First-principles data

rhombohedral YSc2N (space group R-3m)
functional: DFT (r2SCAN)
unscreened plasma energy of free electrons: 2.26 eV
least unscreened plasma energy over polarisations: 1.42 eV
plasmonic quality −ε1/ε2 at 633 nm: 0.32
sunlight absorbed by an opaque piece: 49 %
daylight through a 10 nm film: 46 %
mean interband ε2 from 800 to 2500 nm: 30

trigonal CsPa(AsO4)2 (space group P-3m1)
functional: DFT (r2SCAN)
electrons per atom (filled shells, Cs 5p): 6.0
band centre from the valence band top (filled shells, Cs 5p): -5.56 eV
electrons per atom (filled shells, Pa 6d): 1.6
band centre from the valence band top (filled shells, Pa 6d): -3.57 eV
electrons per atom (filled shells, Pa 5f): 1.5
band centre from the valence band top (filled shells, Pa 5f): -2.51 eV

AgCl2 (space group C2/m)
functional: hybrid DFT (HSE06)
sizes of the largest moments within atomic spheres (Ag): 0.41 μB
sizes of the largest moments within atomic spheres (Cl): 0.24 μB

tetragonal Sr2Pd3PtSb4 (space group P-4m2)
functional: DFT (r2SCAN)
unscreened plasma energy of free electrons: 4.04 eV
least unscreened plasma energy over polarisations: 2.26 eV
lowest plasmon: 13.45 eV
plasmonic quality −ε1/ε2 at 633 nm: 0.68
sunlight absorbed by an opaque piece: 40 %
daylight through a 10 nm film: 52 %

tetragonal Hf6ZnAl (space group P4/mmm)
functional: DFT (r2SCAN)
reflectance (450 nm): 57 %
reflectance (550 nm): 61 %
reflectance (633 nm): 59 %
reflectance (650 nm): 58 %

Fe2ZrI8 (space group C2/m)
functional: r²SCAN+U+rVV10
volume: 39.0 Å³/atom

orthorhombic KTaV2O8 (space group Pnma)
functional: r²SCAN shifted to the HSE06 gap
refractive index at long wavelengths: 2.00
electronic permittivity: 4.01
refractive index at 589 nm: 2.07
birefringence at long wavelengths: 0.039
birefringence at 589 nm: 0.036
Abbe number: 21

tetragonal Mn3RuRh12 (space group P4/mmm)
functional: DFT (r2SCAN)
mean Bader charge (Mn): 0.91 e
mean Bader charge (Ru): 0.25 e
mean Bader charge (Rh): -0.25 e

orthorhombic Ca3Mg3Zn8 (space group Immm)
functional: DFT (r2SCAN)
nearest neighbours (Zn–Zn): 2.55 Å
nearest neighbours (Mg–Zn): 2.71 Å
nearest neighbours (Ca–Zn): 3.10 Å

orthorhombic Sc4GeS2 (space group Cmcm)
functional: DFT (r2SCAN)
reflectance (450 nm): 40 %
reflectance (550 nm): 39 %
reflectance (633 nm): 39 %
reflectance (650 nm): 40 %

trigonal Rb3Na2UF9 (space group P-3m1)
functional: hybrid DFT (HSE06)
computed least direct gap: 3.65 eV

tetragonal HfTa3Mo4 (space group P4/mmm)
functional: DFT (r2SCAN)
computed band gap: 0.00 eV

Ba3Mn2TaO9 (space group C2/m)
functional: hybrid DFT (HSE06)
computed band gap: 1.76 eV

La3GaO (space group Pm-3m)
functional: r²SCAN+rVV10
nearest neighbours (La–O): 2.49 Å
nearest neighbours (La–Ga): 3.53 Å

monoclinic SrHfSi2O7 (space group C2)
functional: DFT (r2SCAN)
volume: 12.8 Å³/atom

tetragonal LaScAu2 (space group P4/mmm)
functional: DFT (r2SCAN)
volume: 22.5 Å³/atom

rhombohedral Ni3AuP8 (space group R-3)
functional: DFT (r2SCAN)
permittivity at 633 nm (ε1): 20
permittivity at 633 nm (ε2): 25

tetragonal Rb2TlPaF8 (space group I-4m2)
functional: DFT (r2SCAN)
mean Bader basin volume (Rb): 25.4 Å³
mean Bader basin volume (Tl): 29.6 Å³
mean Bader basin volume (Pa): 14.9 Å³
mean Bader basin volume (F): 15.6 Å³

orthorhombic ScCoSi3 (space group Cmmm)
functional: DFT (r2SCAN)
states at the Fermi level: 0.42 per eV per atom

Cu11Ga9 (space group C2/m)
functional: DFT (r2SCAN)
nearest neighbours (Cu–Ga): 2.41 Å
nearest neighbours (Cu–Cu): 2.42 Å

AuCu3-type ThSn3
functional: DFT (r2SCAN)
bulk modulus: 74 GPa

orthorhombic Sc4Ga3Al (space group Pmm2)
functional: DFT (r2SCAN)
electrons per atom (filled shells, Al 3p): 2.5
band centre from the Fermi level (filled shells, Al 3p): -2.15 eV

monoclinic BaHgBe2F8 (space group C2/m)
functional: r²SCAN shifted to the HSE06 gap
refractive index at long wavelengths: 1.48
electronic permittivity: 2.18
refractive index at 589 nm: 1.48
birefringence at long wavelengths: 0.027
birefringence at 589 nm: 0.029
Abbe number: 75

tetragonal SrAg2Sn2 (space group I4/mmm)
functional: DFT (r2SCAN)
mean Bader basin volume (Sr): 21.2 Å³
mean Bader basin volume (Ag): 26.0 Å³
mean Bader basin volume (Sn): 27.9 Å³